the first intermediate in the aqueous cleavage of the Si-N bond of SiF3-N(SiH3)2 (a cluster model of silicon nitride) by water, 6 further explicit waters, in pure water, associative path; at this point: adduct / ωB97M-V/SMD//B3LYP-D4 / Si-N WBO (bond to leaving group) 0.73 / q_IAO(central Si) 1.97 e / IAO partial charge of the leaving nitrogen atom -1.33 e / WBI of the newly formed Si–O bond 0.59
trinickel silicide (No. 221), point defect Mn_i / optB86b-vdW on r2SCAN geometries (remark: not checked against measurements; it pushes an atom of Ni off its site) / E_sol(Mn) vs. bulk Mn 3.62 eV
the aqueous cleavage of the Al-N bond of Al(OH)F(H2O)-NHAl(OH)2(H2O) (a cluster model of AlN) by F⁻, 3 further explicit waters, etchant at 1 mol/L, a path on which the metal first binds the new group / ωB97M-V/SMD//B3LYP-D4 (remark: this method missed its lab check; the metal has fewer neighbors than in many solids, so may react far more easily than its film; the metal may hold too few waters; ωB97M-V's barriers on metals are below measured ones; forms with a further bridge, which can be much lower, were left out) / activation free energy at 25 °C (largest rise from the reactants or any earlier minimum) 46.8 kJ/mol / lg(k/s⁻¹) per bond from Eyring theory at 25 °C and c(etchant) = 1 mol/L 4.6
β-Si3N4(0001) surface terminated with 6.0 NH2 and 6.0 NH per nm², loss peak (mostly the antisymmetric N-H stretch of weakly hydrogen-bonded NH2 bonded to Hf and Si) in the infrared difference spectrum (after less before, reacting groups only, field normal to the surface, 20 cm-1 line width) of the step N-HfCl2(NH2)* + NH3 → N-HfCl(NH2)2* + HCl (earlier: HfCl4 binds at N-H and loses Cl as HCl, then NH3 replaces the grafted group's Cl with NH2, releasing HCl), 1.5 nm² per periodic cell / r2SCAN+rVV10 (remark: such values missed their lab check in r2SCAN+rVV10; the product may have lower forms) / wave number (harmonic) 3580 cm-1
gas-phase conversion of SnClF3 to SnF4 via protonolysis by HF with release of HCl / ωB97X-D3(BJ) / Δ‡S at 298 K and 1 bar (singlet PES, referenced to separated reactants) -139.5 J/(mol K) / ZPE contribution to ΔH‡ relative to the separated reactants on the singlet surface -3.6 kJ/mol
hydroxylated α-cristobalite SiO2(101) (single silanols, 4.9 OH/nm²), C atom (in C12H31AlN3; bonded to 3 H and C; 1.6 Å above the adsorbate-free surface's top heavy atom; one of 3 alike) of reacted Al(NEt2)3 (turned into C12H31AlN3 (with H from the slab, on O)), adsorbed at an areal density of 0.61/nm² / HSE06 ΔSCF on r2SCAN+rVV10 geometries (remark: not checked against measurements; other products may be lower) / core-level C 1s binding-energy shift (relative to C bonded to 3 H and C in gaseous Al(NEt2)3) -0.09 eV
Se vacancy with added 2 H near the interface of amorphous Al2O3 on monolayer WSe2, distance to interface 1 = 1.6 Å, in 1L-WSe2 / r2SCAN+rVV10 (remark: one site in one model; shallow levels aren't counted; includes a wider rearrangement of the stack) / stable charge q (EF at the ML WSe2 VBM) 2 e / lowest-energy charge state when the Fermi level is at the conduction band edge of the WSe2 monolayer -2 e
bare α-Al2O3(0001), one impact of a neutral 25 eV Ar atom, incident along the normal, on a line that passes 0.74 Å from O 0.1 Å below the top and 1.36 Å from Al at the top, slab at 0 K / r2SCAN molecular dynamics (remark: one trajectory, not a mean) / maximum depth d_max of Ar below the topmost host atom (negative above it) -0.52 Å / minimum projectile–Al distance along the trajectory 1.71 Å / minimum projectile–O distance along the trajectory 1.71 Å
InGaZnO4 (amorphous, surface OH: 6.9 nm⁻²), band of the O-H stretch of hydrogen-bonded OH bonded to In and Zr (one mode per cell) at the reacting site before the step O-ZrCl3* + H2O → O-ZrCl2(OH)* + HCl (earlier: ZrCl4 binds at O-H and loses Cl as HCl), 1.2 nm² per periodic cell / PBEsol (remark: not checked against measurements; one small patch, and a learned potential made the glass; other bonds also changed, which the equation doesn't show) / integrated IR absorption intensity per cell, polarised along the surface normal 530 km/mol
a-In-Sc-O (In:Sc = 5:1) containing an H_i defect / HISS (remark: a learned potential made the glass; not checked against measurements; leaves out levels buried in the valence band; some of its traps are shallow in r2SCAN, and may ionise in a larger cell) / standard deviation over sites of the occupied Kohn-Sham defect level, charge -1, hydroxyl beside two trapped electrons 0.34 eV
a-In-Ga-O (cation ratio In:Ga = 1:5), Ga atom (bonded to 5 O; 3.39 Å from the defect) at interstitial H (charge -1; as a hydroxyl; nearest metals Ga at 2.3 Å, Ga at 2.6 Å, In at 2.7 Å, Ga at 2.8 Å and Ga at 3.1 Å) / HSE06 on r2SCAN geometries (remark: such values missed their lab check; a learned potential made the glass; metals trap two of the electrons, and in HSE06 such forms are almost never as stable as charge +1) / ⁷¹Ga quadrupole coupling constant (C_Q) 12.8 MHz
wurtzite aluminium nitride, Y_Al-N_i pair, charge state +2, C1 symmetry / r²SCAN / nitrogen–nitrogen bond distance in the defect centre 1.202 Å / net spin magnetic moment 1 Bohr magnetons